Calculated properties

Q: What does DFT-PBE give for orthorhombic CrTa<sub>2</sub>O<sub>6</sub> (No. 71)?
A: The net spin moment is 0.00 μ_B/atom.

Q: What does r2SCAN+rVV10 give for orthorhombic CsFeSe<sub>2</sub> (No. 71)?
A: The average volume per atom is 31.4 Å³/atom.

Q: What does DFT-PBE give for orthorhombic KFeSi<sub>2</sub>O<sub>6</sub> (No. 43)?
A: The net spin moment is 0.00 μ_B/atom.

Q: What does r2SCAN+U give for V7O15 (C2/m) (remark: the magnetic order is undecided)?
A: The net spin moment is 0.23 μ_B/atom.

Q: What does DFT (r2SCAN) give for monoclinic CsCo<sub>5</sub>S<sub>4</sub> (No. 12)?
A: The net spin moment is 0.33 μ_B/atom.

Task: estimate the DFT (r2SCAN) result for cubic Pb<sub>2</sub>AlSbO<sub>6</sub> (No. 225).
Answer: net spin moment 0.00 μ_B/atom

Q: What does DFT (r2SCAN) give for monoclinic Na<sub>6</sub>Si<sub>2</sub>O<sub>7</sub> (No. 5)?
A: The average volume per atom is 14.6 Å³/atom.

Task: estimate the r2SCAN+rVV10 result for trigonal La<sub>2</sub>ThC<sub>2</sub> (No. 164).
Answer: average volume per atom 24.5 Å³/atom

Task: estimate the DFT (r2SCAN) result for rhombohedral CuCrS<sub>2</sub> (No. 160).
Answer: density 4.57 g/cm³ and energy of cohesion 4.09 eV per atom

Task: estimate the r2SCAN+rVV10 result for rhombohedral CdMnIn<sub>4</sub>S<sub>8</sub> (No. 160).
Answer: net spin moment 0.00 μ_B/atom

Task: estimate the r2SCAN+rVV10 result for tetragonal CuInSiTe<sub>4</sub> (No. 82).
Answer: E<sub>form</sub> -0.22 eV per atom

Q: What does r2SCAN+rVV10 give for orthorhombic GeNF (No. 29)?
A: The density is 4.68 g/cm³, the E<sub>hull</sub> (compound itself excluded from the hull) is -14 meV/atom and the energy of cohesion is 4.49 eV per atom.

Task: estimate the DD-r2SCANH with spin-orbit coupling result for CsK2Sb (Fm-3m).
Answer: calculated energy band gap 2.21 eV
As measured, it has a band gap of 1.0 eV.

Q: What does hybrid DFT (HSE06) give for KAg2NbS4 (I-42m)?
A: The calculated energy band gap is 1.10 eV.

Task: estimate the DFT (r2SCAN) result for hexagonal ThMnNi<sub>4</sub> (No. 189).
Answer: average volume per atom 14.6 Å³/atom

Q: What does DFT (r2SCAN) give for hexagonal SrMgSi<sub>2</sub>N<sub>4</sub> (No. 190)?
A: The average volume per atom is 13.6 Å³/atom.

Task: estimate the DFT (r2SCAN) result for cubic Mg<sub>3</sub>Ag<sub>2</sub> (No. 213).
Answer: net spin moment 0.00 μ_B/atom

Q: What does DFT (r2SCAN) give for tetragonal BiThUN<sub>2</sub> (No. 129) (remark: the magnetic order is undecided)?
A: The largest local moment is 1.52 Bohr magnetons, the magnetic polarization J is 0.18 T, the magnitude of the spin polarization at the Fermi level is 61 % and the energy of the lowest non-ferromagnetic order relative to the ferromagnetic state is 2 meV per magnetic atom.

Q: What does DFT (r2SCAN) give for cubic YPd<sub>2</sub>Bi (No. 225)?
A: The E<sub>form</sub> is -0.76 eV per atom.

Task: estimate the r2SCAN+U result for LiV2F6 (R3).
Answer: density 3.53 g/cm³ and E<sub>hull</sub> (compound itself excluded from the hull) 39 meV/atom

Task: estimate the DFT (r2SCAN) result for triclinic La<sub>2</sub>MnCrO<sub>6</sub> (No. 2).
Answer: calculated energy band gap 0.64 eV

Task: estimate the r2SCAN+rVV10 result for double perovskite Sr<sub>2</sub>CoTeO<sub>6</sub>.
Answer: net spin moment 0.00 μ_B/atom

Task: estimate the hybrid DFT (HSE06) result for CrO6RuSr2 (I4/m, tetragonal).
Answer: HSE06 band gap 1.96 eV

Task: estimate the r2SCAN+rVV10 result for Cu2O3 (P21/m).
Answer: bulk modulus B<sub>0</sub> 97 GPa